Formula & Space group & System & Functional & Remark & Result \\
\hline
trigonal Al3N2As & P3m1, trigonal & neutral V_{Al} center (site 6 of 6), 36-atom cell & DFT-r2SCAN & - & average outward displacement of the defect's nearest neighbors 0.218 Å; displacement d_max of the most displaced host atom 2.193 Å \\
HPbOI & C2/m & sheet, 3 layers & r2SCAN+rVV10 & - & EA 3.50 eV \\
tetragonal LaTi2O6 & I-42m, tetragonal & - & DFT-PBEsol & - & density of states within about 0.4 eV of the Fermi energy 0.522 states/eV per atom \\
orthorhombic PbCd3Se2Te2 & Pmm2, orthorhombic & - & DFT-HSE06 & - & computed electronic band gap 1.50 eV \\
Fe5Al8 & I-43m & Zn substituting for Al (11-fold site), 1 in 16 & DFT-r2SCAN & - & energy of substitution 0.31 eV \\
trigonal Mg3CdCu6Ga2 & P3m1, trigonal & - & DFT-HSE06 & doubtful: it includes the strain energy of another functional's geometry & formation enthalpy -0.21 eV/atom \\
LaRhGa & P63/mmc & (11-20) surface, 8.7 Å film & DFT-HSE06 & - & computed electronic band gap 0.00 eV \\
MgLa14Bi & P4/mmm & neutral La interstitial, 32-atom cell & DFT (LDA) & - & density of states within about 0.4 eV of the Fermi energy 1.396 states/eV per atom \\
tetragonal ZrMnGe & I4/mmm, tetragonal & - & PET-OMat-S (machine-learned potential) & - & elastic modulus C44 82.73 GPa; isotropic Poisson ratio (VRH) 0.259; longitudinal sound velocity vl (polycrystalline) 5.488 km/s; shear sound speed (polycrystalline) 3.130 km/s; θD from the mean sound velocity 407.0 K \\
CuSbF6 & Fm-3m & P substituting for Sb, 1 in 4 & DFT-PBEsol & - & energy of substitution -1.83 eV \\
monoclinic Cd2Ge2PAs3 & C2, monoclinic & - & PET-MAD-S 1.6+D3(BJ) (machine-learned potential) & - & θD from the mean sound velocity 271.8 K \\
orthorhombic CaAg2Sn & Pmmn, orthorhombic & Sr_{Ca} center, 1 in 8 & DFT-HSE06 & doubtful: it relaxed to a cell whose proportions differ from the given one's by over 8% & energy of substitution 0.05 eV \\
orthorhombic YZr2Ga(110) surface & Cmcm, orthorhombic & 8.3 Å film & PET-OMAD-S (machine-learned potential) & - & surface energy σ 1.55 J/m² \\
trigonal Y3SeS2 & P-3m1, trigonal & Hf_{Y} center (next to 6 S), 1 in 12 & DFT (LDA) & - & density of states within about 0.4 eV of the Fermi energy 0.467 states/eV per atom \\
monoclinic Zr2WMoC4 & P2/m, monoclinic & - & rev-vdW-DF2 & - & density of states within about 0.4 eV of the Fermi energy 0.317 states/eV per atom \\
tetragonal CaTaIr(100) surface & P4/nmm, tetragonal & 8.9 Å film & PET-MAD-S 1.6 (machine-learned potential) & - & surface energy σ 1.66 J/m² \\
cubic Rh2ZnGe & Fm-3m, cubic & neutral V_{Ge} center, 32-atom cell & DFT-r2SCAN & - & average outward displacement of the defect's nearest neighbors 0.078 Å; displacement d_max of the most displaced host atom 0.121 Å \\
tetragonal MgNiN(110) surface & P4/mmm, tetragonal & 11.0 Å film & DFT (LDA) & doubtful: it includes the strain energy of another functional's geometry & surface energy σ 1.03 J/m² \\
orthorhombic Mg3ZrPt2 & Pmc2_1, orthorhombic & neutral C_{i} center, 24-atom cell, from the pure elements & DFT (LDA) & doubtful: it includes the strain energy of another functional's geometry & formation energy E_f 0.77 eV \\
monoclinic Y2ScInN4 & C2/m, monoclinic & Sn_{In} center, 1 in 4 & DFT-r2SCAN & - & energy of substitution 1.21 eV \\
orthorhombic BeZnSe2 & Pmn2_1, orthorhombic & - & DFT-r2SCAN & - & formation enthalpy -0.87 eV/atom \\
tetragonal Pt2CuAl & P4/mmm, tetragonal & In_{Cu} center, 8.33% In & SOGGA & - & density of states within about 0.4 eV of the Fermi energy 0.212 states/eV per atom \\
ilmenite-type zinc tin trioxide & R-3, rhombohedral & Mn_{Sn} center, 1 in 8 & vdW-DF-C09 & doubtful: it includes the strain energy of another functional's geometry & energy of substitution -0.46 eV \\
monoclinic ScAl2N3 & Cm, monoclinic & C_{N} center (site 2 of 6), 5.56% C & SCAN & - & computed maximum bandgap in the neighbourhood of the Fermi energy 2.270 eV; computed gap between the highest occupied and lowest unoccupied levels 0.983 eV \\
rhombohedral Hf5TiN6 & R32, rhombohedral & Zr_{Hf} center (site 1 of 2), 1 in 20 & DFT-r2SCAN & - & density of states within about 0.4 eV of the Fermi energy 0.271 states/eV per atom \\
LaRhSn & P-62m & (10-10) surface, 19.3 Å film & DFT-r2SCAN & - & surface energy σ 1.10 J/m² \\
tetragonal CaRh2GaGe(100) surface & I4mm, tetragonal & 6.2 Å film & DFT-r2SCAN & - & mean nearest-neighbour (NN) spacing 2.546 Å; distance between the top and bottom atomic planes of the slab 4.391 Å; minimum atomic pair distance r_min 2.363 Å \\
PbTe3 & P4/nmm & (100) surface, 13.4 Å film & optPBE-vdW & - & WF 4.67 eV \\
cubic MnRu2Sn & Fm-3m, cubic & - & r2SCAN+rVV10 & not the ground state & formation enthalpy -0.23 eV/atom \\
rhombohedral Ba3Fe2O8 & R-3m, rhombohedral & - & DFT-PBEsol & - & net spin moment 0.46 μB/atom \\
Pt2PdIn4 & - & (10-11)-oriented slab, about 7 Å thick (on the ordered crystal's own axes) & TM & doubtful & density of states within about 0.2 eV of the Fermi energy 0.452 states/eV per atom \\
IrGe2 & Fm-3m & - & DFT (LDA) & - & computed electronic band gap 0.00 eV \\